Computed values

PBE predicts that the manganese cadmium vanadium oxide MnCdV2O7 [C2] has a mean distance from Cd to its 6 nearest neighbours of 2.388 Å.

r²SCAN predicts that Cd1 Mg1 O8 S2 [Amm2] has a mean distance from Cd to its 6 nearest neighbours of 2.358 Å.

PBE gives the cadmium zinc oxide Cd5ZnO6 [C2/m] a mean distance from Cd to its 6 nearest neighbours of 2.370 Å.

PBE gives Mg8ZnCdO10 [P2/m] a mean distance from Cd to its 6 nearest neighbours of 2.302 Å and a mean distance from Zn to its 6 nearest neighbours of 2.219 Å.